- aqueous SiF3-OSiH3 + H3PO4 reaction (Si–O cleavage, SiO2 cluster model), 2 additional explicit water molecules, 1 M etchant, associative mechanism: r²SCAN-D4/SMD//B3LYP-D4 (remark: this method missed its lab check) complexation free energy at 25 °C (reactant complex minus separated reactants) 22.4 kJ/mol, free energy of intermediate 1 (adduct) at 25 °C with respect to the separated reactants 7.6 kJ/mol, ΔG(separated reactants → transition state 2) for forming the Si–O bond at 25 °C 41.5 kJ/mol, ΔG of the second intermediate vs. separated reactants (adduct, 25 °C) 20.0 kJ/mol, G_rel of the 3rd intermediate (adduct, T = 25 °C, zero at isolated reactants) 22.3 kJ/mol, TS4 Gibbs energy ΔG referenced to the separate reactants at 25 °C (transfer of hydrogen) 36.1 kJ/mol
- the aqueous cleavage of the Si-N bond of Si(NH2)2(OH)-N(SiH3)2 (a cluster model of silicon nitride) by H2F3⁻, 3 further explicit waters, etchant at 1 mol/L, associative path: PBE0-D3(BJ)/SMD//B3LYP-D4 (remark: this method missed its lab check) complexation free energy at 25 °C (reactant complex minus separated reactants) -4.6 kJ/mol, G_rel of the Si–F bond-forming, H-transfer transition state TS1 (25 °C, zero at separated reactants) 35.0 kJ/mol, free energy of intermediate 1 (adduct) at 25 °C with respect to the separated reactants -24.9 kJ/mol, G_rel of the 2nd TS (2 H transfers, T = 25 °C, zero at isolated reactants) -6.3 kJ/mol, ΔG of the second intermediate vs. separated reactants (adduct, 25 °C) -32.9 kJ/mol, G_rel of the 3rd intermediate (adduct, T = 25 °C, zero at isolated reactants) -73.9 kJ/mol
- wet-etch step in which HF and H3O⁺ in water jointly break the Ge-Si bond of the SiGe cluster model GeH(SiH3)2-SiH3, 3 more H2O in the explicit shell, preassociated etchant at 1 mol/L, dissociative (bond breaks first): PBE0-D3(BJ)/SMD//B3LYP-D4 (remark: this method missed its lab check) complexation free energy at 25 °C (reactant complex minus separated reactants) 29.3 kJ/mol, Gibbs energy of the first transition state relative to the separated reactants (Ge-Si breaks and 2 H transfers, 25 °C) 187.2 kJ/mol, Gibbs energy of the reaction intermediate referenced to the infinitely separated reactants (after bond scission, with no group in its place, 25 °C) 156.4 kJ/mol, ΔG(separated reactants → transition state 2) for forming the Ge–F bond at 25 °C 164.8 kJ/mol, ΔG(separated reactants → product complex) at 25 °C 45.7 kJ/mol
- H2PO4⁻-mediated cleavage of the Si-O bond of SiF3-OH in water, 3 additional explicit water molecules, 1 M etchant, associative mechanism: r²SCAN-D4/SMD//B3LYP-D4 (remark: this method missed its lab check) complexation free energy at 25 °C (reactant complex minus separated reactants) -4.7 kJ/mol, Gibbs free energy of the first transition state (Si-O bond formation) relative to the separated reactants at 25 °C 4.0 kJ/mol, free energy of intermediate 1 (adduct) at 25 °C with respect to the separated reactants -21.2 kJ/mol, ΔG of the second intermediate vs. separated reactants (adduct, 25 °C) 2.0 kJ/mol, free energy at 25 °C of the third activated complex (cleavage of the Si-O bond) with the separated reactants taken as zero 20.6 kJ/mol, ΔG(separated reactants → product complex) at 25 °C 13.0 kJ/mol
- scission by aqueous HF2⁻ of the Mo–N bond in a MoO2(OH)-NHMoO2OH cluster modeling the oxidized surface of molybdenum nitride, 1 M etchant, 3 more waters treated explicitly, bond from the metal to the incoming group forms first: LC-ωPBE-D3(BJ)/SMD//B3LYP-D4 (remark: this method missed its lab check; includes the metal's uptake of water; the metal may hold too few waters; forms with a further bridge, which can be much lower, were left out) complexation free energy at 25 °C (reactant complex minus separated reactants) -36.7 kJ/mol, Gibbs free energy of the first transition state (Mo-F bond formation) relative to the separated reactants at 25 °C -11.9 kJ/mol, Gibbs free energy of the intermediate (bond intact, new non-water ligand on the metal) relative to the separated reactants at 25 °C -30.8 kJ/mol, relative free energy of TS2 at 25 °C (Mo-N cleavage, separated reactants taken as zero) -28.2 kJ/mol, ΔG(separated reactants → product complex) at 25 °C -103.8 kJ/mol
- Ge-O bond breaking by H2O2(aq), without O-O scission, in GeO modeled as a Ge(OH)-OGeOH cluster, 3 additional explicit water molecules, 1 M etchant, associative mechanism: LC-ωPBE-D3(BJ)/SMD//B3LYP-D4 (remark: this method missed its lab check) complexation free energy at 25 °C (reactant complex minus separated reactants) 28.9 kJ/mol, free energy of intermediate 1 (adduct) at 25 °C with respect to the separated reactants -3.9 kJ/mol, G_rel of the 2nd TS (3 H transfers, T = 25 °C, zero at isolated reactants) 24.3 kJ/mol, ΔG of the second intermediate vs. separated reactants (adduct, 25 °C) 8.1 kJ/mol, ΔG(separated reactants → product complex) at 25 °C 1.1 kJ/mol
- aqueous Zr(OH)F2-OZr(OH)3 + HF reaction (Zr–O cleavage, ZrO2 cluster model), 1 M etchant, 3 more waters treated explicitly, bond from the metal to the incoming group forms first: LC-ωPBE-D3(BJ)/SMD//B3LYP-D4 (remark: this method missed its lab check; includes the metal's uptake of water; the metal may hold too few waters; forms with a further bridge, which can be much lower, were left out) complexation free energy at 25 °C (reactant complex minus separated reactants) -82.5 kJ/mol, G_rel of the Zr–F bond-forming, H-transfer transition state TS1 (25 °C, zero at separated reactants) -62.8 kJ/mol, ΔG(INT1) at 25 °C relative to separated reactants (scissile bond intact, incoming non-water ligand coordinated to the metal) -135.4 kJ/mol, G_rel of the 2nd TS (H transfer, 25 °C, reference: reactants at infinite separation) -89.0 kJ/mol, ΔG(IM2) relative to isolated reactants (bond unbroken, new metal-bound group other than H₂O, T = 25 °C) -140.7 kJ/mol, free energy at 25 °C of the third activated complex (cleavage of the Zr-O bond) with the separated reactants taken as zero -85.7 kJ/mol
- the aqueous cleavage of the Ta-O bond of TaO(OH)2-OTaO(OH)2 (a cluster model of Ta2O5) by water (helped by NH3), 3 further explicit waters, etchant at 1 mol/L, hydrolysis: ωB97M-V/C-PCM//B3LYP-D4 (remark: this method missed its lab check; includes the metal's uptake of water; the metal may hold too few waters; forms with a further bridge, which can be much lower, were left out) complexation free energy at 25 °C (reactant complex minus separated reactants) -171.6 kJ/mol, ΔG(separated reactants → product complex) at 25 °C -90.9 kJ/mol